Computed values

YFeSi (P4/nmm), neutral Y vacancy (VY), 24-atom cell by vdW-DF3-opt1 -> density of states within about 0.4 eV of the Fermi level 0.912 states/eV per atom
InGaSb2 (R3m) by r2SCAN meta-GGA -> density of states within about 0.4 eV of the Fermi level 0.050 states/eV per atom
In3AlAs4 (R-3m), neutral As vacancy (next to 3 Al and 3 In), 32-atom cell by MVS (remark: doubtful) -> density of states within about 0.4 eV of the Fermi level 0.241 states/eV per atom
Ti5PdSb2 (C2/c), V substituting for Ti (6-fold site), 1 in 20 by r2SCAN+SOC -> density of states within about 0.4 eV of the Fermi level 1.079 states/eV per atom
YCoC (P4<sub>2</sub>/mmc), B replacing C (BC), 1 in 8 by DFT (PBEsol) -> density of states within about 0.4 eV of the Fermi level 0.683 states/eV per atom, spin polarisation near the Fermi level -26.43 %, net spin moment of the cell 3.694 μB, largest spin moment on one atom 0.621 μB
MgY<sub>2</sub>Ag (Fm-3m), Au replacing Ag (AuAg), 1 in 8 by rVV10 -> density of states within about 0.4 eV of the Fermi level 1.076 states/eV per atom
ordered Hf<sub>2</sub>CSi<sub>0.5</sub>Ge<sub>0.5</sub> (P-6m2), neutral antisite Ge on the C sublattice (GeC), 32-atom cell by HSE12 -> density of states within about 0.4 eV of the Fermi level 0.282 states/eV per atom
MgY<sub>2</sub>Rh<sub>3</sub> (P-3m1) by HSE06 hybrid DFT -> density of states within about 0.4 eV of the Fermi level 0.257 states/eV per atom
SrCaPt8B2 (P6/mmm) by r2SCAN+SOC -> density of states within about 0.4 eV of the Fermi level 0.471 states/eV per atom
ordered Al<sub>0.5</sub>Ga<sub>0.5</sub> (R-3m), neutral H in an interstitial position (H<sub>i</sub>), under -1.5% of biaxial strain in the (0001) plane ({111} on the underlying cubic axes), 32-atom cell by HSE06 hybrid DFT -> density of states within about 0.4 eV of the Fermi level 0.341 states/eV per atom
Y<sub>3</sub>PdNiCuAl<sub>3</sub> (P3) by DFT (PBEsol) -> density of states within about 0.4 eV of the Fermi level 0.704 states/eV per atom
Mg2FeO4 (I41/amd), Co substituting for Mg, 1 in 8 by PBEsol+SOC -> density of states within about 0.4 eV of the Fermi level 0.354 states/eV per atom, net spin moment of the cell 16.99 μB, largest spin moment on one atom 3.460 μB, largest orbital moment on one atom, in size 0.020 μB
CaAg<sub>4</sub>P<sub>2</sub> (P4<sub>2</sub>/mnm), neutral antisite Ag on the Ca sublattice (AgCa), 28-atom cell by r2SCAN meta-GGA -> density of states within about 0.4 eV of the Fermi level 0.183 states/eV per atom
Ir<sub>2</sub>RhNiAl<sub>4</sub> (P4mm), neutral Al vacancy (VAl) (next to 6 Al, 4 Ir and 4 Ni), 32-atom cell by HSE06 hybrid DFT -> density of states within about 0.4 eV of the Fermi level 0.172 states/eV per atom
BaIrO<sub>5</sub> (P-1) by HSE06 hybrid DFT -> density of states within about 0.4 eV of the Fermi level 0.256 states/eV per atom
Pt<sub>5</sub>Au (P4/mmm), Al replacing Pt (AlPt) (site 3 of 3), 1 in 20 by r2SCAN meta-GGA -> density of states within about 0.4 eV of the Fermi level 1.094 states/eV per atom
ZrTiN2 (P4mm), Sn substituting for Ti (site 2 of 4), 12.5% Sn by r2SCAN+SOC -> density of states within about 0.4 eV of the Fermi level 0.416 states/eV per atom
Cr<sub>2</sub>GaC MAX phase, Ni replacing Ga (NiGa), 1 in 8 by DFT (PBEsol) -> density of states within about 0.4 eV of the Fermi level 0.899 states/eV per atom
Nb<sub>4</sub>O<sub>5</sub> (P4<sub>2</sub>/nmc) by optPBE-vdW -> density of states within about 0.4 eV of the Fermi level 0.325 states/eV per atom
ordered Ta<sub>0.5</sub>Nb<sub>0.5</sub>C (P-1), neutral C vacancy (VC) (site 1 of 5), 32-atom cell by DFT (PBEsol) -> density of states within about 0.4 eV of the Fermi level 0.352 states/eV per atom
Mg<sub>2</sub>VRh<sub>5</sub>B<sub>2</sub> (P4/mbm) by HSE03 -> density of states within about 0.4 eV of the Fermi level 0.274 states/eV per atom, spin polarisation near the Fermi level 15.80 %, largest spin moment on one atom 1.266 μB
Ta5Nb3C4 (Cm) by HSE06 hybrid DFT -> density of states within about 0.4 eV of the Fermi level 0.220 states/eV per atom
VCo<sub>3</sub> (Pm-3m), Re replacing vanadium (Re<sub>V</sub>), 1 in 8 by HSE12 -> density of states within about 0.4 eV of the Fermi level 0.416 states/eV per atom
Sc<sub>5</sub>N<sub>4</sub> (R-3m) by HSE12s -> density of states within about 0.4 eV of the Fermi level 0.325 states/eV per atom
C15 TmIr<sub>2</sub>, Zr replacing Tm (ZrTm), 1 in 8 by r2SCAN meta-GGA -> density of states within about 0.4 eV of the Fermi level 1.447 states/eV per atom, spin polarisation near the Fermi level -51.73 %, net spin moment of the cell 12.15 μB, largest spin moment on one atom 1.673 μB
HfWCr<sub>4</sub> (F-43m), Ti replacing Cr (TiCr), 1 in 16 by r2SCAN meta-GGA -> density of states within about 0.4 eV of the Fermi level 0.809 states/eV per atom
C15 NbCr2 (Fd-3m), Al substituting for Nb, 1 in 8 by r2SCAN meta-GGA -> density of states within about 0.4 eV of the Fermi level 0.795 states/eV per atom
IrAl<sub>2</sub>O<sub>6</sub> (P4<sub>2</sub>/mnm), Hg replacing Al (HgAl), 1 in 8 by HSE06 hybrid DFT -> density of states within about 0.4 eV of the Fermi level 0.199 states/eV per atom
CaRh<sub>2</sub>Ge<sub>2</sub> (I4/mmm), Hf replacing Ca (HfCa), 1 in 5 by HSE06 hybrid DFT -> density of states within about 0.4 eV of the Fermi level 0.289 states/eV per atom
Pd<sub>3</sub>Ge (Pnma) by HSE06 hybrid DFT -> density of states within about 0.4 eV of the Fermi level 0.210 states/eV per atom
BaZn<sub>2</sub>Al (R-3m), neutral Al vacancy (VAl), 32-atom cell by HSE06 hybrid DFT -> density of states within about 0.4 eV of the Fermi level 0.553 states/eV per atom
Hf3VCN3 (Amm2), neutral N vacancy (next to 4 Hf and 2 V), 32-atom cell by DFT (PBEsol) -> density of states within about 0.4 eV of the Fermi level 0.379 states/eV per atom, net spin moment of the cell 0.078 μB, largest spin moment on one atom 0.164 μB